Simulation summary

Q: What does PBEsol ΔSCF on r²SCAN geometries give for an O atom (bonded to 4 Hf at 2.18 to 2.33 Å; 2.2 Å from the defect's centre; 4.6 Å into the amorphous HfO2 from the electrode's outer plane) at an O vacancy (3.3 Å into the amorphous HfO2 from the electrode's outer plane) in a stack of Ru(0001)/amorphous HfO2/Ru(0001) stack (remark: atoms' shifts narrowly missed their lab check; one small model of the interface; the stack has a lower, rebuilt form)?
A: The O 1s chemical shift relative to the same atom in the absence of the defect is 0.28 eV, the O 1s ΔBE, initial-state part (with defect minus without, same atom) is 0.49 eV and the final-state contribution to the O 1s core-level shift relative to the same atom without the defect is -0.21 eV.

Q: What does r²SCAN ΔSCF on r²SCAN+rVV10 geometries give for an O atom (bonded to H and C, and to Ir of the surface; donating an H bond to O) of intact adsorbed acetylacetone (enol) on (2×2) phase of fcc-site O on Ir(111) at 1/4 ML coverage (areal coverage of 0.98 per square nanometer) (remark: not checked against measurements; a bond of the surface opens)?
A: The core-level O 1s binding-energy shift (relative to O bonded to H and C in gaseous Hacac, after adding the adsorbate-free surface's work function) is -1.52 eV, the initial-state part of the O 1s shift (relative to O bonded to H and C in gaseous Hacac, after adding the adsorbate-free surface's work function) is 1.47 eV and the final-state (screening) part of the O 1s shift (relative to O bonded to H and C in gaseous Hacac, after adding the adsorbate-free surface's work function) is -2.99 eV.

Task: estimate the r²SCAN ΔSCF result for an O atom (neighbours In at 2.05 Å (which has 4 O), In at 2.07 Å (6 O), In at 2.10 Å (5 O); 2.6 Å from the defect) at an O vacancy (charge 0; the missing O was bonded to 1 In, 1 Ga and 1 Zn; nearest metals Ga at 1.5 Å, Zn at 1.6 Å, In at 2.1 Å, In at 3.2 Å and In at 3.4 Å) in In-Ga-Zn oxide (amorphous, 4:2:3 metal atomic ratio) (remark: not checked against measurements; a learned potential made the glass).
Answer: O 1s XPS binding energy shift vs. the mean over O atoms in the defect-free film -0.06 eV

Q: What does LAK ΔSCF on r²SCAN geometries give for an O atom (neighbours Ga at 1.83 Å (which has 4 O), Zn at 1.98 Å (4 O), In at 2.09 Å (5 O)) in low-density amorphous InGaZnO4 (4.75 g/cm³) (defect-free, melt-quenched sample 7) (remark: not checked against measurements; a learned potential made the glass)?
A: The O 1s XPS binding energy shift vs. the mean over O atoms in the defect-free film is -0.09 eV.

Task: estimate the LAK ΔSCF on r²SCAN geometries result for an O atom (bonded to 3 Hf at 2.01 to 2.25 Å; 2.8 Å from the defect's centre; 3.0 Å into the monoclinic HfO2(010) from the electrode's outer plane) at a Ti vacancy (in the electrode's outer plane) in a stack of TiN(001)/m-HfO2(010)/TiN(001) stack (remark: atoms' shifts narrowly missed their lab check; one small model of the interface; the stack has a lower, rebuilt form; the shift's zero is unsure by a few tenths of an eV).
Answer: O 1s binding energy shift referenced to the average in defect-free monoclinic HfO2(010) at 3–5.5 Å from the metal -1.09 eV

Q: What does HSE06 ΔSCF give for an added O atom (bonded to 1 H at 0.96 Å and 1 C at 1.40 Å with an angle of 110°; 0.5 Å into the amorphous SiO2 from the interface at the Si face (0001) of 4H-SiC) at a C dangling bond (backed by three C, a C on a Si site of the top layer) with added OH (charge 0; 0.2 Å into the amorphous SiO2 from the interface at the Si face (0001) of 4H-SiC) in a stack of SiO2/4H-SiC (polar faces, model 4) (remark: atoms' shifts narrowly missed their lab check; one small model of the interface)?
A: The O 1s XPS peak shift toward higher binding energy from the average position inside the amorphous SiO2 before the defect is introduced is -0.37 eV.

Q: What does PBEsol ΔSCF on HSE06 geometries give for an O atom (bonded to 2 Si at 1.63 to 1.64 Å with an angle of 132°; 2.5 Å from the defect's centre; 2.8 Å into the amorphous SiO2 from the interface) at an O vacancy (charge 0; 2.7 Å into the amorphous SiO2 from the interface) in a stack of SiO2 on Si(001) (model 3) (remark: atoms' shifts narrowly missed their lab check; one small model of the interface)?
A: The O 1s XPS peak shift toward higher binding energy from the average position inside the amorphous SiO2 before the defect is introduced is -0.49 eV, the initial-state contribution to the O 1s core-level shift relative to the mean line position inside defect-free amorphous SiO2 is -0.13 eV and the final-state contribution to the O 1s core-level shift relative to the mean line inside defect-free amorphous SiO2 is -0.36 eV.

Q: What does r²SCAN ΔSCF give for a C_O-Al_Hf pair in monoclinic HfZrO4 [Pc, No. 7] (polar orthorhombic phase, Hf and Zr in alternate (001) planes, charge +3, on the O site with 2 Hf at 2.04 to 2.13 Å and 1 Zr at 2.17 Å, atom: O with 1 C at 1.29 Å, 1 Hf at 2.16 Å and 1 Zr at 2.51 Å, 1.3 Å from the defect) (remark: such values missed their lab check)?
A: The oxygen 1s core-electron binding energy minus its value at the same site in the defect-free lattice is 3.22 eV, the O 1s XPS chemical shift vs. the mean of all oxygen sites in the defect-free crystal is 3.00 eV, the O 1s BE shift due to initial-state effects, relative to the same lattice site in the pristine bulk is 2.76 eV and the final-state term of the O 1s CLS (referenced to the equivalent site in the defect-free bulk) is 0.46 eV.

Task: estimate the r²SCAN ΔSCF result for P on Si's site in HfSiO4 [I41/amd] (charge +1, atom: O with 1 P at 1.54 Å and 2 Hf at 2.21 to 2.35 Å, 1.5 Å from the defect) (remark: such values missed their lab check).
Answer: O 1s core-level shift relative to the perfect crystal 1.43 eV, initial-state contribution to the O 1s core-level shift relative to the perfect crystal 1.28 eV and core-hole screening component of the oxygen 1s XPS chemical shift vs. the defect-free crystal 0.15 eV

Q: What does HSE06 ΔSCF on r²SCAN geometries give for Bi_Ga in β-Ga2O3 (charge +2, on the Ga site with 6 O at 1.94 to 2.07 Å, atom: O with 2 Ga at 1.89 to 2.01 Å and 1 Bi at 2.07 Å, 2.1 Å from the defect) (remark: such values missed their lab check)?
A: The oxygen 1s core-electron binding energy minus its value at the same site in the defect-free lattice is 1.41 eV and the O 1s XPS chemical shift vs. the mean of all oxygen sites in the defect-free crystal is 1.18 eV.

Q: What does r²SCAN ΔSCF give for Si on N's site next to interstitial O in β-Si3N4 [P63/m] (charge -1, on the N site with 3 Si at 1.73 to 1.74 Å, atom: O with 2 Si at 1.64 to 1.81 Å, part of the defect) (remark: such values missed their lab check)?
A: The O 1s XPS chemical shift vs. O on the N site (q = +1) is -4.78 eV, the O 1s initial-state CLS vs. O_N (q = +1) is -4.56 eV and the final-state contribution to the O 1s core-level shift relative to O on the N site in charge state +1 is -0.22 eV.

Task: estimate the HSE06 ΔSCF on r²SCAN geometries result for an O atom (of a hydroxyl; neighbours In at 2.15 Å (which has 6 O), In at 2.24 Å (5 O), In at 2.36 Å (6 O); H at 1.065 Å; 1.06 Å from the defect) at interstitial H (charge +1; as a hydroxyl; nearest metals In at 2.6 Å, In at 2.6 Å, In at 2.7 Å, In at 2.8 Å and In at 2.8 Å) in amorphous oxide of In and Zn in the atomic ratio 1:1 (remark: a learned potential made the glass; includes a lasting rearrangement of the glass; without the cell's charged background, about 0.2 eV higher per unit of positive charge).
Answer: O 1s XPS binding energy shift vs. the mean over O atoms in the defect-free film 1.13 eV

Q: What does r²SCAN ΔSCF give for an O atom (neighbours In at 2.03 Å (which has 5 O), In at 2.09 Å (5 O), In at 2.19 Å (6 O); 2.68 Å from the defect) at an O vacancy (charge +2; the missing O was bonded to 3 In and 1 Ga; nearest metals Ga at 2.1 Å, In at 2.5 Å, In at 2.5 Å, In at 2.6 Å and Zn at 2.8 Å) in In-Ga-Zn oxide (amorphous, 4:1:1 metal atomic ratio) (remark: not checked against measurements; a learned potential made the glass; without the cell's charged background, about 0.2 eV higher per unit of positive charge)?
A: The O 1s XPS binding energy shift vs. the mean over O atoms in the defect-free film is -0.13 eV.

Q: What does RPBE ΔSCF on r²SCAN+rVV10 geometries give for an O atom (bonded to C, and to Mo of the surface) of intact adsorbed tricarbonyl(2,3-dimethylbutadiene)ruthenium on Mo(110), with half a layer of O in threefold hollows (2×1) (coverage 0.89 per nm²) (remark: not checked against measurements; at best metastable, as a reacted form is lower)?
A: The O 1s binding energy shift vs. C-bonded O in gaseous Ru(dmbd)(CO)3 after adding the work function of the surface without the adsorbate is -3.35 eV.

Task: estimate the PBEsol ΔSCF on HSE06 geometries result for an O atom (bonded to 2 Si at 1.61 Å with an angle of 141°; 3.0 Å into the amorphous SiO2 from the Si/SiO2 interface at the channel's upper face) in a stack of Al-incorporated HfO2/SiO2 on Si(001) (remark: atoms' shifts narrowly missed their lab check; one small model of the interface).
Answer: O 1s core-level shift relative to the mean binding energy inside the amorphous SiO2 on the channel's top face -0.10 eV, O 1s binding energy shift due to initial-state effects, relative to the line averaged over the interior of the amorphous SiO2 film on the channel's upper side -0.16 eV and final-state shift ΔE_final(O 1s) from the mean line inside the a-SiO2 on the upper channel surface 0.06 eV

Q: What does LAK ΔSCF on r²SCAN geometries give for an O atom (neighbours Ga at 1.80 Å (which has 4 O), Zn at 1.89 Å (4 O), Zn at 1.93 Å (4 O); 3.23 Å from the defect) at interstitial H (charge -1; as H on metal; nearest metals Ga at 1.6 Å, Ga at 2.1 Å, Ga at 2.9 Å, Zn at 3.1 Å and Zn at 3.2 Å) in amorphous oxide of Ga and Zn in the atomic ratio 2:1 (remark: not checked against measurements; a learned potential made the glass; usually not the lowest form at this charge; includes a lasting rearrangement of the glass; without the cell's charged background, about 0.2 eV higher per unit of positive charge)?
A: The O 1s XPS binding energy shift vs. the mean over O atoms in the defect-free film is -0.87 eV.